With PBEsol ΔSCF on r2SCAN+rVV10 geometries, we obtain for a C atom (in C4H10AlO; bonded to 3 H and Al) of the adsorbed product of the step AlMe2(OiPr) → AlMe(OiPr)* + Me* on Ge(100)-p(2×2) (clean, buckled dimers) (adsorbed at an areal density of 0.78/nm²) (remark: its lab check passed, but had no case like this; the product may have lower forms) a C 1s binding energy (referenced to the vacuum level of the adsorbate-free surface, calibrated to one measured line) of 288.59 eV.
Calculations on GeO<sub>2</sub>/Ge(001) interface with a nearby oxygen vacancy (d = 0.9 Å from interface 2 into a-GeO<sub>2</sub>, local coordination 2 × Ge) with HSE06 (remark: one site in one model; a metastable level; this method missed its lab check) yield a charge transition level above the Ge VBM for -2 → -1, at the fixed geometry of the initial charge state of 0.33 eV, an E<sub>rel</sub> (q: -2 → -1, after the vertical transition) of 0.34 eV and a configuration-coordinate difference ΔQ between the -1 and -2 charge states of 4.2 amu^½ Å.
Calculations on the elementary step CF<sub>2</sub>C(O)CC(CF<sub>2</sub>)O* → CF<sub>2</sub>C(O)CC(CF)O* + F* on the Al/Cu-terminated η2-CuAl(001) surface, with cell axes ordered b < c < a with rev-vdW-DF2 (remark: this method missed its lab check; the saddle has no imaginary mode on a rigid slab) yield a transition-state energy relative to the adsorbed reactant of 0.26 eV.
With PBE0-D3(BJ)/SMD//B3LYP-D4, we obtain for aqueous-phase hydrolysis of the Si–O linkage in Si(CH<sub>3</sub>)(OH)<sub>2</sub>-OSi(OH)<sub>3</sub>, a cluster mimicking a low-dielectric-constant organosilicate, with the assistance of NH<sub>3</sub> (with 3 extra explicit water molecules and 1 M etchant, via an associative route) (remark: this method missed its lab check) a Gibbs free energy of the reactant complex relative to the separated reactants at 25 °C of -0.6 kJ/mol, a ΔG of TS1 for Si-O bond formation at 25 °C with respect to the separate reactants of 62.4 kJ/mol, a ΔG of the adduct intermediate with respect to the separate reactants at 25 °C of 56.7 kJ/mol, a Gibbs free energy change ΔG on going from the separated reactants to the second TS (Si–O scission) at 25 °C of 69.9 kJ/mol and a Gibbs energy ΔG of the post-reactive complex relative to the reactants at infinite separation (25 °C) of 15.6 kJ/mol.
Calculations on the aqueous cleavage of the Zn-O bond of Zn(OH)(H2O)2-OZn(OH)(H2O)2 (a cluster model of an oxide of In, Ga, Zn or Sn, such as IGZO or ITO) by acid hydrolysis with H3O⁺ (1 M etchant, +3 explicit H2O, hydrolytic cleavage) with ωB97M-V/C-PCM//B3LYP-D4 (remark: this method missed its lab check; includes the metal's uptake of water; the metal may hold too few waters; forms with a further bridge, which can be much lower, were left out) yield a Gibbs free energy of the reactant complex relative to the separated reactants at 25 °C of -79.5 kJ/mol and a G(TS) − ΣG(isolated reactants) for Zn–O bond cleavage at 25 °C of -46.1 kJ/mol.
Calculations on the etch step (*Ge)2(*GeH)Si(OH) + H2O(g) → (*Ge)2Si(OH)2 + *GeH2 (H2O breaking the Si-Ge dimer bond) on Si0.5Ge0.5(100), with OH on each dimer's Si and H on its Ge, on alternate sides of the row (at the Si that starts bonded to O at 1.66, Ge at 2.39, Ge at 2.39 and Ge at 2.46 Å, whose 2.46 Å bond breaks, 1.22 nm² cell) with r2SCAN+rVV10 (remark: this method missed its lab check on barriers; one random arrangement of the alloy) yield a reaction barrier measured from the adsorbed initial state of 1.29 eV, a transition state energy E<sub>TS</sub> referenced to the free reactants of 0.67 eV and an activation energy of the reverse reaction of 1.65 eV.
With r2SCAN, we obtain for N_Si–H complex near the SiO<sub>2</sub>/Si(001) interface (model 2) (0.8 Å deep in a-SiO<sub>2</sub>, measured from interface 1) (remark: one site in one model; shallow levels aren't counted; includes a wider rearrangement of the stack; its depth differs with its charge) a single stable charge state over the full range of E<sub>F</sub> in the Si gap of 0.00 e.
With HSE06, we obtain for a missing indium atom complexed with an oxygen atom occupying a phosphorus lattice site in zinc-blende InP (charge -1, spin 1/2, about Cs symmetry, nucleus: P with 4 In at 2.56 to 2.58 Å, 4.06 Å from the atom with the most spin, mean of 2 alike) (remark: the isotropic part lacks core polarization) an isotropic hfcc a(³¹P) of 32.3 MHz and a ³¹P dipolar HFC A<sub>dip</sub> (A∥ = A<sub>iso</sub> + 2A_dip) of 15.3 MHz.
With ωB97M-V//ωB97X-D3(BJ), we obtain for the gas-phase ion-pair formation e⁻ + NbCl5(NMe3) → NbCl4(NMe3)⁺ + Cl⁻ + e⁻ (remark: not checked against measurements) a thermochemical onset at 0 K of 6.33 eV.
With r2SCAN ΔSCF on r2SCAN+rVV10 geometries, we obtain for a W atom (in Cl3W; bonded to 3 Cl, and to 4 Ta of the surface) of the adsorbed product of the step WCl4* → WCl3* + Cl* (earlier: WCl5 dissociates at its bond to Cl) on adsorbate-free Ta(110) (adsorbed at an areal density of 0.81/nm²) (remark: its lab check passed, but had no case like this; its calibration, in a metal, may not carry over; the product may have lower forms; less sure for a transition metal in a compound) a W 4f7/2 BE (vs. E<sub>F</sub>, one-point calibration to experiment) of 30.79 eV.
With r2SCAN, we obtain for an O atom (bonded to 1 In, 1 Ga and 1 Zn; to 1 In and 2 Ga without the defect; 1.98 Å from the defect) at an O vacancy (charge +2; the missing O was bonded to 1 In, 2 Ga and 1 Zn; nearest metals Zn at 2.2 Å, Ga at 2.3 Å, Ga at 2.3 Å, In at 2.5 Å and Ga at 3.3 Å) in amorphous In-Ga-Zn oxide (In:Ga:Zn = 2:3:1) (remark: not checked against measurements; a learned potential made the glass; includes a lasting rearrangement of the glass; without the cell's charged background, about 0.2 eV higher per unit of positive charge; with the core hole its sign may differ) an initial-state oxygen 1s core-electron binding energy minus its mean value in the film without defects of -0.16 eV and an initial-state ΔBE(O 1s) vs. the same atom without the defect of 0.38 eV.
Calculations on diffusion of Ge along the Cu(111)–TaN(0001) coincidence boundary, with Ta-terminated WC-type TaN (4:3 supercell match, relative rotation 30°, with the strain (-0.6% and -0.6%) applied to TaN) with PBEsol (remark: the same calculation in r2SCAN missed its lab check; an idealized interface; may depend on the cell's width) yield a Ge interstitial(cy) migration barrier along [-101] of 0.28 eV and a Ge interstitial(cy) migration barrier along [1-21] of 0.28 eV.